Relaxed structures from a DFT study of an O vacancy near the interface of Hf0.5Zr0.5O2/SiO2 on Si(001)

They can include metastable forms and reference structures, such as a clean host or a free molecule. Learned potentials proposed many of the starting structures, and made any amorphous part.

A periodic cell (H8Hf34O259Si244Zr32, charge +2), relaxed in HSE06:
577
Lattice="10.8885 10.8885 0 -10.8885 10.8885 0 1.0861 -0.355 38.0228" pbc="T T T"
O -8.027 13.608 0.145
O -2.562 8.101 0.212
O 2.858 13.604 0.151
O -2.558 18.996 0.208
Si -1.42 9.254 0.3
Si -6.85 14.73 0.306
Si 4.033 14.728 0.32
Si -1.416 20.148 0.286
Si 1.609 1.716 0.428
Si 2.009 7.041 0.407
Si -6.778 9.378 0.436
Si 4.103 9.376 0.438
Si 1.602 12.607 0.443
Si 2.014 17.932 0.395
Si -3.676 6.961 0.519
Si -3.67 17.855 0.518
Si -1.709 3.564 0.631
Si -3.372 12.679 0.597
Si 7.511 12.676 0.601
Si -1.705 14.456 0.634
Si 0.246 8.135 1.575
Si -8.053 10.932 1.63
Si 2.831 10.93 1.637
Si 0.25 19.026 1.562
Si 3.032 5.448 1.738
Si -2.407 10.896 1.736
Si 8.484 10.894 1.731
Si -5.213 13.658 1.673
Si 5.673 13.656 1.681
Si 3.026 16.34 1.74
Si -2.573 5.374 1.819
Si -5.251 8.182 1.756
Si 5.638 8.183 1.753
Si -2.57 16.267 1.819
Si 0.108 2.751 1.856
Si 0.105 13.644 1.871
Si -1.102 6.783 3.015
Si -9.357 9.529 3.006
Si 1.528 9.528 3.016
Si -6.617 12.259 2.987
Si 4.269 12.257 2.994
Si -1.098 17.677 3.01
Si 1.558 4.147 3.076
Si -6.545 6.795 3.139
Si 4.346 6.794 3.137
Si -3.859 9.562 3.06
Si 7.032 9.562 3.056
Si 1.557 15.04 3.086
Si -1.101 1.287 3.197
Si -3.964 4.1 3.172
Si -1.106 12.175 3.207
Si -3.965 14.991 3.167
Si -2.539 2.699 4.441
Si 0.213 5.476 4.449
Si -7.979 8.186 4.391
Si -2.487 8.156 4.38
Si 2.912 8.182 4.395
Si -5.264 10.909 4.391
Si 5.629 10.906 4.393
Si -7.964 13.618 4.381
Si -2.545 13.593 4.446
Si 2.926 13.62 4.389
Si -2.485 19.046 4.376
Si -5.247 5.46 4.546
Si -10.632 10.829 4.498
Si 0.253 10.829 4.509
Si -5.247 16.348 4.544
Si 0.21 16.373 4.454
Si -1.16 4.083 5.777
Si 4.244 4.074 5.802
Si -3.836 6.83 5.81
Si 1.565 6.835 5.783
Si -6.612 9.541 5.765
Si -1.16 9.489 5.801
Si 4.284 9.537 5.767
Si -3.919 12.249 5.784
Si 6.98 12.245 5.782
Si -9.288 12.254 5.788
Si 1.602 12.255 5.796
Si -1.164 14.978 5.779
Si 4.248 14.965 5.809
Si -3.834 17.719 5.807
Si 1.563 17.735 5.785
Si -1.156 20.382 5.794
Si 0.208 2.719 7.133
Si 2.904 5.461 7.135
Si -5.237 8.188 7.135
Si 5.659 8.185 7.139
Si -2.538 10.882 7.109
Si 8.361 10.88 7.112
Si -5.269 13.611 7.144
Si 0.205 13.614 7.131
Si 5.635 13.611 7.14
Si 2.903 16.36 7.133
Si -2.501 5.441 7.165
Si 0.2 8.146 7.164
Si -7.948 10.903 7.163
Si 2.95 10.9 7.163
Si -2.504 16.337 7.17
Si 0.199 19.049 7.168
Si -1.179 1.357 8.474
Si -3.895 4.077 8.496
Si 1.551 4.107 8.489
Si -6.607 6.812 8.485
Si -1.154 6.798 8.537
Si 4.288 6.8 8.483
Si -9.333 9.536 8.502
Si 1.566 9.518 8.49
Si 7.027 9.542 8.498
Si -3.88 9.55 8.495
Si -1.184 12.246 8.464
Si -6.599 12.267 8.531
Si 4.312 12.262 8.524
Si -3.905 14.967 8.491
Si 1.551 15.006 8.483
Si -1.153 17.701 8.538
Si -5.254 5.445 9.846
Si 2.945 8.167 9.848
Si 0.158 10.859 9.806
Si 11.045 10.875 9.841
Si -2.558 13.59 9.838
Si 2.944 13.675 9.823
Si 2.924 2.778 9.854
Si 0.201 5.43 9.883
Si 5.636 5.441 9.857
Si -7.952 8.185 9.851
Si -2.54 8.179 9.86
Si 8.364 8.184 9.885
Si -5.217 10.911 9.867
Si 5.696 10.904 9.864
Si 8.343 13.589 9.851
Si 0.2 16.332 9.878
Si 1.553 12.257 11.041
Si 1.52 1.393 11.11
Si -1.215 4.078 11.195
Si -3.929 6.83 11.196
Si 1.576 6.81 11.209
Si 6.986 6.808 11.206
Si -6.567 9.544 11.196
Si -1.197 9.536 11.239
Si 4.359 9.513 11.177
Si -1.218 14.966 11.169
Si 1.571 17.717 11.208
Si 4.3 4.103 11.267
Si 9.696 9.552 11.282
Si -3.88 12.248 11.274
Si 7.025 12.242 11.283
Si 4.301 14.999 11.256
Si -7.95 10.983 12.417
Si 2.967 10.96 12.353
Si 0.152 13.525 12.389
Si 0.126 2.662 12.493
Si -2.574 5.476 12.529
Si 0.199 8.166 12.548
Si 2.951 5.508 12.605
Si -5.245 8.181 12.616
Si 5.687 8.165 12.622
Si 5.661 13.616 12.629
Si -2.554 16.341 12.555
Si 2.948 16.413 12.589
Si 0.214 19.068 12.58
Si -2.575 10.844 12.667
Si 8.324 10.868 12.725
Si -5.222 13.623 12.65
Si 1.514 14.912 13.646
Si 1.506 4.064 13.736
Si 1.67 9.588 13.686
Si -9.258 9.626 13.769
Si -1.197 6.821 13.894
Si -6.628 12.226 13.926
Si -1.117 12.197 13.891
Si 4.276 12.178 13.883
Si -1.158 17.687 13.908
Si 4.268 6.895 14.034
Si 9.713 12.25 14.028
Si -3.871 15.005 14.013
Si 6.976 15.047 13.968
Si 4.207 17.833 14.049
Si -3.916 9.486 14.11
Si 7.003 9.466 14.144
Si 2.605 13.377 14.984
Si 0.051 16.042 15.024
Si 2.61 2.539 15.083
Si 0.006 5.216 15.072
Si 3.283 8.752 15.15
Si 0.555 11.052 15.091
Si 0.533 0.216 15.195
Si -2.257 3.071 15.244
Si -7.613 8.83 15.227
Si -5.79 10.431 15.211
Si 5.086 10.387 15.202
Si -2.159 13.841 15.167
Si -5.083 5.765 15.28
Si 5.875 5.756 15.319
Si -2.713 7.84 15.404
Si 8.255 7.831 15.446
O 1.547 12.265 15.549
O 1.554 1.415 15.616
O -1.039 14.952 15.648
O -1.089 4.138 15.707
O -3.884 6.764 15.765
O 7.072 6.763 15.786
H 0.868 16.658 16.093
H 0.763 5.871 16.163
O 3.036 14.202 16.317
O 3.038 3.323 16.446
O 0.302 10.21 16.482
O -2.715 13.083 16.512
O 2.485 8.597 16.608
H -5.492 10.843 16.614
H 5.34 10.818 16.608
O 7.928 13.419 16.621
O 0.325 21.194 16.618
O 5.172 5.363 16.74
O -8.329 8.783 16.738
O 5.08 16.199 16.672
O -2.023 8.117 16.881
O -1.92 18.975 16.922
Si 1.267 9.298 17.424
Si 1.321 20.326 17.572
Si 2.564 14.184 17.851
O -0.738 16.811 17.927
Si 2.566 3.426 17.983
O -0.962 5.94 18.035
Si -3.008 13.615 18.003
O -4.458 14.332 17.96
O 1.059 14.796 18.019
O 1.054 4.064 18.094
Si -1.151 7.546 18.116
O 0.323 8.188 18.115
Si -5.564 15.495 18.143
Si -1.008 18.39 18.132
Si 7.777 13.849 18.166
Si 5.166 15.693 18.184
O 0.411 19.149 18.201
O 2.62 12.676 18.401
O 6.578 14.923 18.37
O -1.689 14.451 18.455
O 1.914 10.165 18.621
O 3.783 14.95 18.601
Si -0.357 15.38 18.579
O 2.584 1.972 18.662
O -1.65 3.515 18.665
O 3.82 4.234 18.655
Si -0.39 4.564 18.677
O -8.972 10.33 18.793
O 7.302 12.571 19.009
O -3.229 12.43 19.054
O 5.993 5.508 19.321
O 5.179 16.905 19.277
Si 2.035 11.569 19.385
O -1.898 7.933 19.537
Si -8.888 11.718 19.621
O -1.746 18.564 19.591
O 0.561 12.124 19.838
O 6.677 10.165 19.935
O 0.509 1.331 20.046
O -4.239 10.216 20.007
O -0.107 4.856 20.244
O -0.128 15.584 20.168
Si -3.264 11.485 20.333
Si 7.386 11.593 20.283
O 8.985 11.389 20.545
O -1.704 11.042 20.594
O 2.929 11.389 20.713
Si -4.485 16.064 20.849
Si 5.05 16.786 20.87
O -8.004 11.576 20.968
Si -1.805 8.008 21.134
Si -0.407 11.857 21.078
Si -0.607 1.172 21.171
Hf 6.132 8.751 21.173
O -3.012 15.503 21.187
Si -1.507 18.838 21.167
O -4.784 6.984 21.437
Hf -4.956 9.077 21.401
O 6.316 6.643 21.539
O -5.569 15.03 21.51
O 5.407 15.322 21.467
O 3.556 17.057 21.475
O -0.42 19.914 21.512
O 6.813 12.236 21.641
O 3.394 5.864 21.729
O -3.715 12.13 21.735
O -1.907 6.473 21.786
O -0.602 8.759 21.792
Zr -1.072 15.351 21.807
O 7.985 8.423 21.898
O -0.793 13.23 21.921
O -0.878 2.598 22.01
Zr -0.83 4.63 21.993
O 4.225 8.393 21.973
O -3.08 8.659 22.016
O -6.809 8.593 22.067
O -1.333 17.475 22.101
O 1.648 7.769 22.189
O 2.886 3.251 22.296
Si 3.956 4.451 22.29
O 0.421 11.122 22.287
O 1.555 18.613 22.275
Si 3.12 7.283 22.437
Si 3.069 18.271 22.425
O 10.815 11.263 22.479
O 3.425 13.795 22.485
O 6.014 9.983 22.625
Hf 2.789 11.785 22.625
O -5.621 10.579 22.677
Si 4.74 14.672 22.785
Hf -7.698 12.029 22.86
O 0.51 15.638 23.134
O 0.61 5.017 23.211
Zr 0.667 9.16 23.234
Zr 0.651 20.208 23.173
Zr -3.213 17.545 23.284
Zr -3.3 6.856 23.352
O -8.4 10.116 23.404
O 2.525 9.947 23.535
Hf 6.458 11.801 23.567
Hf -4.3 11.904 23.63
O 1.497 12.914 23.619
O 5.861 13.809 23.574
O -5.976 12.997 23.748
O 1.576 1.896 23.795
O 4.416 11.532 23.803
O 3.898 4.708 23.938
O -1.932 4.85 23.907
O -4.356 5.301 23.91
O 3.987 15.675 23.88
O -1.943 15.783 23.947
O -4.342 15.954 23.878
Zr 4.593 9.294 24.011
Hf -0.438 12.547 23.995
Hf -0.468 1.6 24.123
O 3.423 7.29 24.104
O 5.987 7.623 24.12
O -4.976 7.835 24.094
O -2.449 13 24.059
O 3.387 18.217 24.101
Zr -6.485 9.385 24.214
O 8.385 12.794 24.154
Hf 2.039 14.795 24.156
Hf 1.959 3.865 24.305
Zr -0.387 16.925 24.728
O 0.588 18.778 24.724
O 0.572 7.78 24.781
O -0.265 10.72 24.772
O -2.112 18.33 24.794
O -2.12 7.41 24.866
O -4.578 10.281 24.927
O 10.682 10.665 24.854
Zr 7.424 14.51 24.924
Zr -0.443 5.94 24.984
Hf 5.139 6.013 25.047
O 6.236 10.188 25.019
Zr -3.303 14.61 25.099
Hf 5.076 17.06 25.084
O -7.125 11.288 25.174
O 0.145 3.255 25.337
O 0.175 14.007 25.335
O 1.481 16.416 25.429
O 1.471 5.528 25.615
O -4.237 12.663 25.65
O 6.399 12.64 25.674
O 2.818 13.856 25.839
Zr -6.252 13.175 25.914
O 2.768 3.052 25.998
Hf 2.236 7.398 26.047
O 3.689 9.048 25.983
O -5.231 14.999 26.005
O 5.626 15.168 26.009
Hf 2.137 18.295 26.041
O -7.177 8.832 26.108
O 6.785 6.287 26.407
Zr 4.678 13.429 26.398
O -4.2 6.446 26.462
O 3.866 6.21 26.592
O 8.633 9.748 26.597
O -2.205 9.761 26.608
O -1.005 16.935 26.629
O 3.747 17.026 26.581
O -1.113 6.01 26.793
Hf 8.37 7.586 26.809
Hf -0.318 10.495 26.834
Zr 6.79 10.609 26.83
Zr -4.026 10.693 26.833
O 1.58 11.688 26.845
O -2.936 3.747 26.897
Hf -2.57 7.637 26.916
Hf 10.519 10.464 26.876
O 1.489 0.842 26.951
O 1.251 9.115 26.998
Zr -7.855 10.526 27.018
O -2.817 14.682 27.01
O 1.286 20.072 26.959
O -0.926 1.522 27.059
O -0.852 12.406 27.142
Zr 2.989 10.396 27.248
Hf 0.991 13.637 27.186
Hf 0.953 2.772 27.267
O 4.686 11.558 27.363
O -6.07 11.725 27.435
O 6.52 8.798 27.691
O -4.32 8.863 27.673
Zr -4.34 4.944 27.922
Zr -4.332 15.81 27.965
O 1.991 6.966 28.132
O 1.824 17.803 28.092
O -0.897 18.855 28.109
O -0.51 3.939 28.303
O -0.973 7.903 28.251
O -3.508 12.04 28.262
O 7.314 11.997 28.264
O 5.099 14.189 28.259
O 2.431 14.641 28.315
O -0.382 14.848 28.265
O 2.277 3.828 28.406
Hf 8.857 13.417 28.414
O -5.9 14.443 28.41
Hf -1.936 13.442 28.488
Zr 3.371 5.536 28.561
Zr 3.267 16.501 28.561
O -2.792 17.071 28.599
O -2.902 6.18 28.656
Hf -0.863 16.793 28.809
O -5.718 6.345 28.925
O -0.222 10.362 28.92
Hf -0.969 5.848 28.952
O 5.267 6.363 28.966
O -8.098 9.73 28.981
O 10.621 10.393 28.957
Zr 0.782 8.488 29.109
O 2.775 9.672 29.099
Zr 0.812 19.471 29.089
Zr -5.201 12.752 29.305
O 0.965 1.914 29.434
O 0.998 12.765 29.402
Hf -5.092 8.321 29.486
Hf 5.844 8.271 29.517
Zr 5.748 12.606 29.45
O -3.539 14.359 29.502
O 7.329 14.378 29.504
O -5.424 10.459 29.759
O 5.494 10.492 29.82
O -7.102 12.398 29.952
O 3.79 12.374 29.96
O 0.247 6.876 30.237
O 0.213 17.862 30.201
Hf 2.421 2.984 30.291
O 9.282 12.796 30.313
Hf 2.41 13.861 30.265
O -1.552 12.787 30.354
O 2.896 15.971 30.421
O 3.003 5.104 30.45
O -3.502 8.184 30.49
O 7.447 8.171 30.501
Hf -7.228 10.38 30.617
Hf 3.686 10.369 30.714
Zr 0.03 11.391 30.669
Zr 10.912 11.432 30.683
O -1.291 15.556 30.809
O -1.307 4.697 30.87
O -6.456 8.466 30.967
O 4.49 8.495 31.021
O 0.831 9.346 31
O 0.882 20.285 30.996
O -5.012 13.426 31.339
O 5.883 13.405 31.371
Zr -2.926 14.167 31.516
Zr 7.982 14.169 31.512
O 2.01 0.877 31.676
O 1.101 3.722 31.714
O 2.009 11.714 31.685
O 1.095 14.554 31.716
Si -3.145 8.407 32.049
Si -0.261 15.382 32.03
Si -0.256 4.516 32.08
Si 7.77 8.41 32.066
O 3.543 14.273 32.127
O 3.533 3.377 32.162
O -3.786 4.955 32.182
O -3.77 15.857 32.18
O -1.691 7.826 32.289
Hf 0.297 7.863 32.294
O 2.439 18.103 32.342
O -1.665 18.736 32.329
Hf 0.318 18.763 32.257
O 2.447 7.228 32.367
O -3.362 9.96 32.397
O 7.535 9.97 32.388
O -0.966 11.03 32.373
O 9.925 11.061 32.391
Zr 2.568 5.197 32.574
Si -6.023 13.496 32.617
Si 4.85 13.5 32.635
Zr 2.549 16.077 32.573
O -3.05 12.602 32.693
O 7.84 12.611 32.699
O 0.398 16.695 32.682
O 0.39 5.818 32.755
O 3.25 9.843 32.815
O -7.639 9.851 32.765
O -4.356 7.615 32.881
O 6.556 7.619 32.893
Si -2.44 11.152 33.021
Si 8.448 11.161 33.029
O -6.583 12.004 32.962
O 4.281 12.003 32.957
O 4.767 16.854 33.044
O 4.785 5.972 33.065
Hf -6.793 7.964 33.062
Hf 4.106 7.951 33.103
Si -8.101 11.377 33.077
Si 2.765 11.368 33.107
O -1.067 3.589 33.166
Si -4.477 5.96 33.211
Si 6.431 5.964 33.218
O -1.078 14.495 33.151
O -5.428 14.211 33.949
O 5.438 14.214 33.963
O 0.333 19.618 34.035
O 0.305 8.742 34.05
O 1.957 0.789 34.386
O 1.935 11.678 34.408
O 2.491 5.234 34.516
O 2.47 16.121 34.51
O -3.671 5.844 34.614
O -2.605 10.977 34.634
O 8.266 10.973 34.639
O -3.659 16.731 34.621
Si -0.868 3.435 34.84
Si -0.872 14.337 34.822
O 3.45 7.635 34.936
O 3.445 18.523 34.901
O 0.656 2.882 35.169
O 0.65 13.779 35.166
O -1.604 7.46 35.345
O -2.072 13.407 35.32
O 8.818 13.393 35.333
O -1.596 18.358 35.342
O 3.513 2.532 35.41
O -1.231 4.909 35.373
O 3.501 13.417 35.417
O -1.217 15.808 35.37
Si 1.988 1.944 35.54
Si -0.12 8.147 35.486
Si -5.752 13.687 35.482
Si 5.124 13.687 35.498
Si 2.474 17.37 35.548
Si -0.108 19.041 35.472
Si -2.376 6.058 35.589
Si 2.472 6.474 35.561
O -4.659 12.469 35.605
O 6.22 12.471 35.608
Si 1.971 12.843 35.556
Si -2.362 16.954 35.59
Si -3.049 12.148 35.658
Si 7.83 12.144 35.668
O 0.961 6.991 35.803
O 0.967 17.885 35.812
O -0.06 9.217 36.724
O -5.435 14.689 36.722
O 5.445 14.689 36.733
O -0.058 20.114 36.71
O 1.899 1.245 36.99
O 2.875 5.901 37.016
O 1.884 12.145 37.006
O 2.895 16.795 36.998
O -2.999 5.989 37.078
O -2.987 16.881 37.077
H -5.048 9.593 37.244
H 5.827 9.592 37.244
O -2.701 11.701 37.153
O 8.169 11.693 37.162
H -0.166 3.625 37.311
H -0.153 14.513 37.316
O -6.779 7.894 37.981
O 4.102 7.892 37.987
